Calculated properties

| Compound | System | Method | Remark | Result |
|---|---|---|---|---|
| TiN (100), bare | tricarbonyl(1,3-cyclohexadiene)ruthenium adsorbed on a full inhibitor layer of 3-hexyne (bound by hexyne → C6H9* + ½ H2; 2.8 per nm²), less one molecule per cell,, cell footprint 1.78 nm² | optB88-vdW//r2SCAN+rVV10 | not checked against measurements | molecular adsorption energy (negative if bound) -1.04 eV |
| model native oxide of Mo: a-MoO3, 4.1 OH nm⁻² | reaction O-H* + Ru(EtCp)2 → O-Ru(EtCp)* + EtCpH (Ru(EtCp)2 = bis(ethylcyclopentadienyl)ruthenium) at a full inhibitor layer of pyridine (bound by pyridine → C5H4N* + H*; 2.0 per nm²), less one molecule per cell,, cell footprint 1.46 nm² | rev-vdW-DF2//r2SCAN+rVV10 | not checked against measurements; a structure isn't fully relaxed; from a constrained structure, not a true saddle; one patch of a glass that a learned potential made | transition-state energy (relative to the separated reactants) 0.24 eV; activation barrier (from the adsorbed state) 1.08 eV; shift of the transition-state energy by the inhibitor (inhibited less uninhibited surface, each at its best site) 0.23 eV |
| pristine Cu(111) | reaction HfCp2Me2 → Hf(C5H5)2Me* + Me* (HfCp2Me2 = bis(cyclopentadienyl)dimethylhafnium) at a full inhibitor layer of butanethiol (bound by BuSH → C4H9S* + ½ H2; 6.1 per nm²), less one molecule per cell,, cell footprint 1.48 nm² | rev-vdW-DF2//r2SCAN+rVV10 | not checked against measurements; from a constrained structure, not a true saddle | transition-state energy (relative to the separated reactants) 3.55 eV; activation barrier (from the adsorbed state) 4.06 eV; shift of the transition-state energy by the inhibitor (inhibited less uninhibited surface, each at its best site) 3.54 eV |
| dehydrated amorphous SiO2 with 1.4 free OH groups per nm² and strained, exposed Si atoms | methoxo(methyl)bis(methylcyclopentadienyl)hafnium adsorbed, supercell area 1.45 nm², p_gas = 10 Pa | transition-state theory on rev-vdW-DF2//r2SCAN+rVV10 | not checked against measurements; one patch of a glass that a learned potential made; the slab has a lower form | log10 of the equilibrium fractional coverage by the intact molecule, ignoring reactions (250 °C) -1.9 |
| a-Si3N4 slab terminated by NH2 (4.3 nm⁻²) and NH (4.3 nm⁻²) | reaction CCTBA → Co2(CO)5(C6H10)* + CO (CCTBA = dicobalt hexacarbonyl tert-butylacetylene), supercell area 1.16 nm², p_gas = 10 Pa | transition-state theory on optB88-vdW//r2SCAN+rVV10 | r2SCAN+rVV10 missed its lab check on sticking probabilities; a lower, reacted state exists; its edge-sharing tetrahedra may be unusually reactive; one patch of a glass that a learned potential made; the adsorbed and transition states count from slightly different forms of the surface; the reference surface relaxed to a lower form; the slab has a lower form | log10 of the net rate per site in s⁻¹, ignoring competing reactions (150 °C) -2.6; log10 of the net rate per site in s⁻¹, ignoring competing reactions (250 °C) -2.1; log10 of the net rate per site in s⁻¹, ignoring competing reactions (350 °C) -1.8; log10 of the net rate per site in s⁻¹, ignoring competing reactions (450 °C) -1.6 |
| pristine Rh(111) | reaction MoO2Cl2 → MoO2Cl* + Cl* at a full inhibitor layer of (dimethylamino)trimethylsilane (bound by SiMe3(NMe2) → SiC5H14N* + ½ H2; 2.0 per nm²), supercell area 0.99 nm², p_gas = 10 Pa | transition-state theory on rev-vdW-DF2//r2SCAN+rVV10 | not checked against measurements; its electronic state is in doubt; r2SCAN+rVV10's magnetism here may be an artefact; with estimated vibrations | Arrhenius activation energy of the reaction from the adsorbed state (400 °C) 1.12 eV; log10 of the rate constant of the reaction from the adsorbed state in s⁻¹ (400 °C) 4.8; log10 of the reverse rate constant in s⁻¹ (400 °C) 0.2; log10 of the forward rate per site in s⁻¹, ignoring the reverse reaction (400 °C) 3.3 |
| pristine W(110) | reaction C4H9S* → C4H9* + S* at a full inhibitor layer of butanethiol (bound by BuSH → C4H9S* + ½ H2; 6.1 per nm²), cell footprint 1.48 nm² | RPBE//r2SCAN+rVV10 | r2SCAN+rVV10 missed its lab check on layers' densities and losses | activation barrier 0.59 eV |
| bare Pt(111) | reaction [C2H3O2]* + Ru(tmm)(CO)3 → [C2H3O2]Ru(tmm)(CO)2* + CO (Ru(tmm)(CO)3 = tricarbonyl(trimethylenemethane)ruthenium) at a full inhibitor layer of acetic acid (bound by AcOH → C2H3O2* + ½ H2; 7.2 per nm²), less one molecule per cell,, 1.67 nm² cell | rev-vdW-DF2//r2SCAN+rVV10 | not checked against measurements; an unconfirmed saddle | transition-state energy (relative to the separated reactants) 1.65 eV |
| pristine Co(0001) | reaction MoCl5 → MoCl4* + Cl* at a full inhibitor layer of butylphosphonic acid (bound by BuPO3H2 → PC4H10O3* + ½ H2; 5.4 per nm²), cell footprint 1.47 nm² | rev-vdW-DF2//r2SCAN+rVV10 | not checked against measurements; a surface atom is drawn up, over an unknown barrier; from a constrained structure, not a true saddle; the true top may be higher | transition-state energy (relative to the separated reactants) 3.73 eV |
| wurtzite CoO(0001) with 5.7 bridging OH per nm² (a model of cobalt's native oxide) | HfCl4 adsorbed on a full inhibitor layer of butylphosphonic acid (bound by BuPO3H2 → PC4H10O3* + H*; 2.8 per nm²), 1.40 nm² cell | transition-state theory on rev-vdW-DF2//r2SCAN+rVV10 | not checked against measurements; it binds more strongly between the inhibitors; this method nearly closes the oxide's gap; with estimated vibrations | Arrhenius activation energy of molecular desorption (250 °C) 1.33 eV; log10 of the rate constant of molecular desorption in s⁻¹ (150 °C) 2.6; log10 of the rate constant of molecular desorption in s⁻¹ (250 °C) 5.6; log10 of the rate constant of molecular desorption in s⁻¹ (350 °C) 7.7 |
| disordered RuO2 layer on Ru(0001), with 3.8 OH per nm² (a model of ruthenium's native oxide) | reaction O-H* + HfCp(OMe)3 → O-Hf(OMe)3* + CpH (HfCp(OMe)3 = (cyclopentadienyl)trimethoxohafnium), 1.57 nm² cell | optB88-vdW//r2SCAN+rVV10 | r2SCAN+rVV10 missed its lab check on barriers; its electronic state is in doubt; one patch of a glass that a learned potential made | transition-state energy (relative to the separated reactants) -1.00 eV |
| amorphous HfO2 surface bearing 6.7 OH groups per nm² | reaction [C2H5O]* + Hf(MeCp)2Me(OMe) → Me* + [C2H5O]Hf(MeCp)2(OMe) (Hf(MeCp)2Me(OMe) = methoxo(methyl)bis(methylcyclopentadienyl)hafnium) at a full inhibitor layer of ethanol (bound by EtOH + OH* → C2H5O* + H2O; 5.9 per nm²), cell footprint 1.19 nm² | r2SCAN+rVV10 | not checked against measurements; a higher saddle may lie on the way; one patch of a glass that a learned potential made | transition-state energy (relative to the separated reactants) 2.72 eV; activation barrier (from the adsorbed state) 3.56 eV |